PBE run on monoclinic As₃Ca₂Mg₄N (No. 8) finished: calculated density = 3.221 g/cm³, mean nearest-neighbour distance = 2.483 Å, cell parameter a = 15.60 Å, lattice constant b = 4.235 Å, unit cell dimension c = 7.167 Å, cell angle beta (conventional cell) = 115.0 degrees